{"compound": "bcc Mo(110) / about 7 Å of melt-quenched MoO2 / fcc Rh(111) junction", "system": "the lowest in energy of 3 small samples, listed from the bottom up, matched at 14:15 surface cells, strained by up to 1.7%, each crystal's close-packed rows turned from the last one's by 11°", "method": "r2SCAN", "remark": "a learned potential made the glass", "mean net atomic charge of interlayer O (Bader analysis) [e]": -1.10, "mean net atomic charge of interlayer Mo (Bader analysis) [e]": 1.85}
{"compound": "Mo/Mo via interface, bcc (110) on both sides, with 3.6 O atoms/nm² at the interface", "system": "listed from the bottom up, close-packed rows parallel", "method": "r2SCAN", "remark": "an idealized interface", "mean net atomic charge of interlayer O (Bader analysis) [e]": -1.19, "closest O-Mo approach [Å]": 2.03}
{"compound": "Rh-Rh contact between fcc (001) faces with interfacial O at 15.6 at/nm²", "system": "listed from the bottom up, close-packed rows parallel", "method": "r2SCAN", "remark": "an idealized interface", "mean net atomic charge of interlayer O (Bader analysis) [e]": -0.88, "closest O-Rh approach [Å]": 1.92}
{"compound": "Ir-Ir contact between fcc (111) faces with interfacial O at 27.8 at/nm²", "system": "listed from the bottom up, close-packed rows parallel, the two leads twinned", "method": "r2SCAN", "remark": "an idealized interface", "mean net atomic charge of interlayer O (Bader analysis) [e]": -0.86, "closest O-Ir approach [Å]": 1.86}
{"compound": "28.1 O/nm² at the interface of two hcp Ru(0001) crystals", "system": "listed from the bottom up, close-packed rows parallel", "method": "r2SCAN", "remark": "an idealized interface; a lower structure may exist", "mean net atomic charge of interlayer O (Bader analysis) [e]": -0.78, "closest O-Ru approach [Å]": 1.96}
{"compound": "the Mo-terminated A15 Mo3Al(001) / 8.2 O atoms per nm² / AlMo2-terminated A15 Mo3Al(001) junction", "system": "listed from the bottom up, close-packed rows parallel", "method": "r2SCAN", "remark": "an idealized interface; a lower structure may exist", "mean net atomic charge of interlayer O (Bader analysis) [e]": -1.48, "closest O-Al approach [Å]": 1.77, "closest O-Mo approach [Å]": 2.03}
{"compound": "6.9 O atoms per nm² between two CsCl-type NiAl(110) crystals", "system": "listed from the bottom up, close-packed rows parallel", "method": "r2SCAN", "remark": "an idealized interface", "mean net atomic charge of interlayer O (Bader analysis) [e]": -1.81, "closest O-Al approach [Å]": 1.77, "closest O-Ni approach [Å]": 2.87}